Formula  Space group  Case  Functional  Remark  Result
baddeleyite-type HfO2  -  zirconium-hydrogen pair (Zr_Hf–H_i), total magnetic moment 1 μB for q = 0 and 0 μB for q = -1, metastable configuration at q = -1  r2SCAN + one-dimensional multiphonon theory with HSE06 coupling  one charge is never the lowest (negative U); one charge would lose its carrier to a band; near or past the s-wave limit, so it only shows fast capture; such values missed their lab check badly, and real capture can be far faster  electron capture cross-section σ_n at 300 K via direct multiphonon emission, defect charge q = 0 before capture 4.6e-17 cm²
H-terminated Si(110) (apart from the reaction site)  -  band of the P-H stretch of PH2 bonded to Si (2 modes per cell) at the reacting site after the step PH3(g) → PH2* + H* (at two bonded surface atoms (bare Si and bare Si)), 1.3 nm² surface cell  GGA-PBEsol  the product may have lower forms  intensity-weighted band center in the harmonic approximation 2285 1/cm
reaction MoO2(acac)* → MoO(acac)* + O* on Mo(110)  -  acac: acetylacetonate  r2SCAN+rVV10//rev-vdW-DF2  the same calculation in rev-vdW-DF2 missed its lab check; the barrier may be too low, as DFT didn't follow the whole path  E_TS − E_IS, with the adsorbed reactant as initial state 0.30 eV
reaction Rh(acac)(cod)* → Rh(acac)* + cod* on Rh(111) precovered with 10.2 Si per nm²  -  1.57 nm² cell, acac: acetylacetonate, cod: 1,5-cyclooctadiene  optB88-vdW//rev-vdW-DF2  the same calculation in rev-vdW-DF2 missed its lab check on clean surfaces' barriers; a bond is so stretched that an adsorbate may be little more than its pieces; an adsorbed state may be short-lived; the barrier may be far too high, as the path may not begin at the reactant's lowest pose; the surface itself rearranges; only an estimate, as no saddle converged  E_TS − E_IS, with the adsorbed reactant as initial state 1.61 eV
InGaZnO4  P2/m, No. 10  zinc-hydrogen pair (Zn_Ga–H_i), cation-ordered supercell, global-minimum configuration found per charge state  HSEsol  not checked against measurements  lowest eigenvalue of the elastic dipole tensor in charge state 0 (positive for lattice expansion) 5.3 eV; P_2 (q = 0), elastic dipole tensor eigenvalue with P_1 ≤ P_2 ≤ P_3 (positive for expansion) 5.8 eV; maximum eigenvalue of the elastic dipole tensor P_ij for q = 0 (positive = expansive) 9.1 eV
SiHI3 adsorbed on Ru/Si-terminated CsCl-type RuSi(110)  -  -  optB88-vdW//rev-vdW-DF2  the same calculation in rev-vdW-DF2 missed its lab check on binding energies  ΔG of adsorption at 200 °C and a pressure of 10 Pa, harmonic adsorbate model 0.22 eV; ΔG of adsorption at 300 °C and a pressure of 10 Pa, harmonic adsorbate model 0.50 eV; ΔG of adsorption at 400 °C and a pressure of 10 Pa, harmonic adsorbate model 0.76 eV
fluorite-type LuH2  Fm-3m, No. 225  -  PBEsol + Boltzmann transport with electron-phonon scattering  the same calculation in r2SCAN missed its lab check on Hall coefficients for a constant mean free path  normal Hall coefficient at 295 K (low field, negative for n-type conduction) 0.120 ×10⁻¹⁰ m³/C; Hall mobility limited by electron-phonon scattering at T = 295 K 1.0 cm²/Vs
GeAsSe  Pnna, No. 52  selenium-site chlorine (Cl_Se)  r2SCAN+rVV10  -  number of singly occupied orbitals in the +1 charge state 0.0; number of singly occupied orbitals in the 0 charge state 1; number of singly occupied orbitals in the -1 charge state 0.0; Cl local moment for q = 0 (PAW sphere) 0.10 μB